First-principles data

## TiVP2 [P-3m1]
r2SCAN meta-GGA results
T_CW: -367 K

## Ba2Sn3O8 (barium tin oxide) [C2/m], barium antisite on the tin site (BaSn), Wyckoff position 4h (0, 0.26, 0.5)
r2SCAN with HSE06 band edges results
remark: further charges may be stable
emission FWHM at 300 K for electron capture in charge state -1: 0.67 eV